trigonal CaGa2AlON3 [P3m1, trigonal] was studied in r²SCAN, where its electronic permittivity by r2SCAN equals 4.74.